First-principles data

When ScIrGa (P-62m) is calculated with r²SCAN, the density of states at the Fermi energy including spin-orbit interaction is 0.60 per eV per atom.